Simulation summary

## tin zinc telluride SnZnTe2 in No. 156
B1WC results
remark: doubtful
theoretical band gap: 0.58 eV

## AgGaS2 in P3m1, +1.5% uniaxial strain along [11-20]
GW (G0W0@HSE06) results
theoretical band gap: 1.88 eV
experiment: unstrained AgGaS2 (chalcopyrite, I-42d): band gap = 2.73 eV (300 K)

## strontium rhodium hydride Sr2RhH5 in No. 107
DFT-r2SCAN results
formation energy: -0.67 eV/atom

## CuIn5 intermetallic in No. 123, biaxial ε∥ = -4.5%, (100) plane
DFT (LDA) results
density of states within about 0.2 eV of the Fermi level: 0.393 states/eV per atom
mean in-plane stress, positive in tension: -2.637 GPa

## Ni7PtAl4 intermetallic in No. 6
rMS-RPBEl results
remark: doubtful: it includes the strain energy of another functional's geometry
formation energy: -0.58 eV/atom

## Hf2SSe5V in No. 8, constrained to the VPt2SSe5 lattice
rev-vdW-DF2 results
net magnetic moment: 0.13 μB/atom

## silver lithium titanium sulfide Ag2Li2TiS4 in No. 121
r2SCAN-L results
theoretical smallest direct gap: 2.213 eV

## neptunium gold silicide NpAu2Si2 in No. 139
OFR2 results
density of states within about 0.2 eV of the Fermi level: 0.482 states/eV per atom
spin polarisation near the Fermi level: 46.18 %
largest spin moment on one atom: 3.760 μB

## Hf2TiRu intermetallic in No. 123, biaxial ε∥ = +1.5%, (001) plane
OFR2 results
remark: doubtful
energy relative to the unstrained cell: 5.657 meV/atom

## Al2FeIr2MnSc2 in No. 115
rVV10 results
theoretical band gap: 0.00 eV

## Hf4Pt3Au in Pm
DFT-r2SCAN results
formation energy: -1.05 eV/atom

## 2H-gallium monoarsenide
DFT-HSE06 results
theoretical smallest direct gap: 1.341 eV
hole mass (harmonic mean over directions): 0.163 m_e
experiment: GaAs (F-43m): hole mass = 0.5 m_e (298 K); GaAs (sphalerite, F-43m): band gap = 1.42 eV (298 K)